At the r²SCAN level, NbSn2 (I4/mmm) shows a density of 8.812 g/cm³, a mean distance to the nearest neighbour of 2.983 Å, a lattice constant a of 3.657 Å, a lattice constant c of 9.307 Å and a shortest distance from Sn to another atom of 2.982 Å. Measurements on NbSn2 (Fddd) find a density of 8.08 g/cm³.
At the r²SCAN level, In₅AlP₅Sb (Pmm2) shows a longest distance from Al to its first shell of neighbours of 2.428 Å.
According to r²SCAN, ThTeF₂ (Pmmn) (remark: doubtful) has a hole mass (harmonic mean over directions) of 0.464 m_e.
According to GGA-PBEsol, CsFeF₆ (R3̄) has a lowest optical phonon at the zone centre (negative if imaginary) of 19.84 cm⁻¹.
At the r²SCAN level, La2C2As4ClF (Pm) shows a hole mass (harmonic mean over directions) of 0.503 m_e.
At the BEEF-vdW level, In₃AlP₄ (R3̄m) (P = 6 GPa) shows a volume of 19 Å³/atom.
According to HSE06+D3(BJ), C₁₆H₈Se₃ (P2₁2₁2₁) (lattice fixed to that of C₁₆H₈S₃) has a calculated smallest direct gap of 3.420 eV and a hole mass (harmonic mean over directions) of 2.826 m_e.
According to PET-MAD-S 1.6 (machine-learned potential), Zn₂In₂GaGe (P1) (remark: doubtful) has a lowest optical phonon at the zone centre (negative if imaginary) of 46.30 cm⁻¹.
According to DD-RSH-CAM, C₇H₉NO₂S (P1) (P = 1 GPa) has a calculated smallest direct gap of 6.981 eV.
According to GGA-PBEsol, Co3Fe2Pt (P3m1) has a formation energy of 0.1 eV/atom.
At the HSEsol level, VIr₄Ni₃ (I4/mmm) shows a density of states within about 0.2 eV of the Fermi level of 0.597 states/eV per atom.
According to GGA-PBEsol, MnPd₄CuGa₂ (P4/mmm) (P = 3 GPa) has a net magnetic moment of 0.0 μB/atom.
According to GW (G0W0@r²SCAN), Ag₄Zn₂SnSiO₈ (P1) ((100)-plane biaxial strain: -1.6%) has a calculated smallest direct gap of 1.491 eV.
At the r²SCAN level, HfAl₈ (I4/mmm) shows a calculated band gap of 0.0 eV.
At the TM level, AgHgInTe3 (Cm) (Cm order with 57% unlike pairs) (remark: doubtful: it includes the strain energy of another functional's geometry) shows a formation energy of -0.1 eV/atom.
At the HSE level, Ba₃SnS₄ (Pmm2) shows a calculated band gap of 1.4 eV.